HSE06 run on K₂CuAuBr₆ (I4/mmm) finished: computed VBM–CBM gap = 0.8 eV
MACE-MPA-0 (machine-learned potential) run on In₄AlP₄Sb (Imm2) finished: volume per atom = 27 Å^3/atom